## freestanding anatase-phase (I41/amd) TiO2 nanosheet with (001) faces and 6 cation layers, (2×2) surface cell of 57 Å², 6 HF adsorbed per side
r²SCAN on r²SCAN+rVV10 geometries results
remark: not checked against measurements; these methods wrongly put other TiO2 phases below rutile
formation energy from bulk rutile (P42/mnm) and free HF molecules at 0 K: -408.5 meV per cation
ΔE_bulk of the parent crystal vs. rutile (P42/mnm): -42.5 meV per cation